Q: What does r2SCAN meta-GGA give for O-site P in monoclinic HfO2 (4-coordinate O site, mean O–Hf bond length 2.20 Å, spin-only moments 0 μB (charge +3) and 1 μB (charge +2), charge +2 in a higher-lying local minimum) (remark: it has rearranged away from the named sites; one charge is never the lowest (negative U); such energies were too low in their lab check)?
A: The vertical optical ionization energy, electron to the conduction band, initial charge state +2 is 2.02 eV.